{"compound": "hexagonal gallium mononitride", "system": "In at the Ga position complexed with Ca at the Ga position, q = 0, S = 1/2, approximately C1 symmetry", "method": "DD-PBE0 on HSE06 geometries", "total calcium spin population [electrons]": 0.04, "total gallium spin population [electrons]": -0.02, "total indium spin population [electrons]": 0.00, "total nitrogen spin population [electrons]": 0.98}
{"compound": "vitreous InGaZnO4", "system": "reaction Zn-O + HBr → Zn-Br + H-O of one molecule with one Zn-O bond, at one 1.97 Å bond picked for a low product, with the attacked Zn bonded to 4 O, and the leaving O to 2 Zn and 2 In at angles of 84°, 113° and 166° to the bond", "method": "r²SCAN+rVV10", "remark": "this method missed its lab check on reaction energies; a learned potential made the glass; other bonds change too; the search is unsure in glasses with a metal; the molecule falls apart with no barrier; the attacked bond doesn't fully break", "reaction energy relative to the gas-phase molecule and the pristine glass (negative = exothermic) [eV]": -0.96}
{"compound": "Ga-doped wurtzite ZnO with Ga on 8.33% of cation sites and charge-compensating vacancies on 4.17% of cation sites", "system": "fully relaxed, one Zn42Ga4O48 SQS, uniform switching through the layered hexagonal (P6_3/mmc) structure", "method": "r²SCAN+rVV10", "transition-state volume per cation [Å3]": 22.23, "c/a ratio at the saddle point": 1.298, "calculated E_gap (at the transition state) [eV]": 1.4}
{"compound": "In vacancy close to the interface between Al2O3 and the cation-terminated (001) surface of In0.5Ga0.5As", "system": "3.3 Å into the In0.5Ga0.5As from interface 2, the lower cation-terminated (001) face of In0.5Ga0.5As against Al2O3, at a site bonded to 4 As", "method": "HSE06", "remark": "one site in one model; one charge is only metastable; the defect moves or rebonds away from this site; includes a wider rearrangement of the stack; this method missed its lab check; includes rebonding", "total mass-weighted displacement, +1/0 [amu^½ Å]": 35.8}
{"compound": "Ge(111) terminated with 1 ML H (one per top Ge atom) and loaded with 4.8 HCl/nm²", "system": "surface unit cell of 1.25 nm²", "method": "HSE06//r²SCAN+rVV10", "remark": "a rebuilt layer, which a real surface needn't reach; r2SCAN+rVV10 missed its lab check on level shifts", "vacuum level offset between the modified and unmodified surfaces (modified minus unmodified), referenced to the bulk-like region of the slab [eV]": 0.81}
{"compound": "Si2H6 on chlorine-terminated monoclinic HfO2(-111) with terminal and bridging Cl densities of 2.3 and 6.9 per nm²", "system": "molecular adsorption, coverage 0.76 nm⁻²", "method": "HSE06-D3//r²SCAN+rVV10", "remark": "not checked against measurements", "E_ads (negative for stable adsorption) [eV]": -0.44}
{"compound": "elementary step CH3CH2I* → CH2CH2I* + H* on the Ru(0001) surface precovered by 3.1 Me-amd nm⁻²", "system": "1.59 nm² cell, Me-amd: N,N'-dimethylacetamidinate", "method": "harmonic transition-state theory on rev-vdW-DF2", "remark": "this method missed its lab check on clean surfaces' barriers; any barrier to entering the layer is left out; only an estimate, as no saddle converged; may be too fast, as any rise to the separated fragments isn't counted; a reactant or product has no intact minimum; further bonds break past the saddle", "log10(reaction probability per collision from the gas) at 300 °C, site blocking by the layer ignored": -3.9}
{"compound": "4H-carborundum", "space_group": "No. 186", "system": "Cl at the C position complexed with B at the C position, 4H polytype, charge -1, spin 1/2, on the hexagonal site of C and the quasi-cubic site of C, about C1 symmetry, nucleus: B with 4 Si at 1.86 to 1.93 Å, part of the defect, 5.34 Å from the atom with the most spin", "method": "r²SCAN on HSE06 geometries", "remark": "in a test radical the isotropic part was over 25% off the all-electron value", "isotropic component of the boron-11 hyperfine interaction [MHz]": 0.13, "¹¹B anisotropic hyperfine constant b (A∥ = a + 2b) [MHz]": 0.22}